DFT results

compound, space group, functional, remark, result
IrRuRh4Ni2Al8, Imm2, SOGGA, -, density of states within about 0.4 eV of the Fermi level 0.373 states/eV per atom
In8GaSi, P1, AM05, doubtful: it includes the strain energy of another functional's geometry, energy of formation 0.09 eV per atom